DFT results

scalar-relativistic MP2 run on isolated neutral F–Ne diatomic system, lowest-lying state found, classical elastic scattering, repulsive part of the interaction, vs. relative kinetic energy (remark: not checked against measurements) finished: σ_m at 100 eV = 1.62 Å², σ_m at 300 eV = 0.862 Å², σ_m at 1000 eV = 0.383 Å², σ_m at 3000 eV = 0.143 Å²
scalar-relativistic LDA run on isolated neutral Sb–Ta diatomic system, lowest-lying state found, classical elastic scattering, repulsive part of the interaction, vs. relative kinetic energy (remark: not checked against measurements) finished: σ_m at 100 eV = 5.55 Å², σ_m at 300 eV = 3.60 Å², σ_m at 1000 eV = 2.06 Å², σ_m at 3000 eV = 1.16 Å²
scalar-relativistic LDA run on isolated neutral Fe–Kr diatomic system, lowest-lying state found, classical elastic scattering, repulsive part of the interaction, vs. relative kinetic energy (remark: not checked against measurements) finished: σ_m at 100 eV = 3.77 Å², σ_m at 300 eV = 2.36 Å², σ_m at 1000 eV = 1.29 Å², σ_m at 3000 eV = 0.648 Å²
scalar-relativistic PBE0 run on isolated neutral Co–Re diatomic system, lowest-lying state found, classical elastic scattering, repulsive part of the interaction, vs. relative kinetic energy (remark: not checked against measurements) finished: σ_m at 100 eV = 3.93 Å², σ_m at 300 eV = 2.62 Å², σ_m at 1000 eV = 1.55 Å², σ_m at 3000 eV = 0.874 Å²
scalar-relativistic CCSD(T) run on isolated neutral Be–F diatomic system, lowest-lying state found, classical elastic scattering, repulsive part of the interaction, vs. relative kinetic energy (remark: not checked against measurements) finished: σ_m at 100 eV = 1.16 Å², σ_m at 300 eV = 0.529 Å², σ_m at 1000 eV = 0.177 Å², σ_m at 3000 eV = 0.0559 Å²
scalar-relativistic r2SCAN run on isolated neutral Ga–Rb diatomic system, lowest-lying state found, classical elastic scattering, repulsive part of the interaction, vs. relative kinetic energy (remark: not checked against measurements) finished: σ_m at 100 eV = 4.25 Å², σ_m at 300 eV = 2.55 Å², σ_m at 1000 eV = 1.40 Å², σ_m at 3000 eV = 0.734 Å²
scalar-relativistic LDA run on isolated neutral C–Zr diatomic system, lowest-lying state found, classical elastic scattering, repulsive part of the interaction, vs. relative kinetic energy (remark: not checked against measurements) finished: σ_m at 100 eV = 2.42 Å², σ_m at 300 eV = 1.44 Å², σ_m at 1000 eV = 0.665 Å², σ_m at 3000 eV = 0.289 Å²
scalar-relativistic MP2 run on isolated neutral O–Os diatomic system, lowest-lying state found, classical elastic scattering, repulsive part of the interaction, vs. relative kinetic energy (remark: not checked against measurements) finished: σ_m at 100 eV = 2.68 Å², σ_m at 300 eV = 1.73 Å², σ_m at 1000 eV = 0.930 Å², σ_m at 3000 eV = 0.454 Å²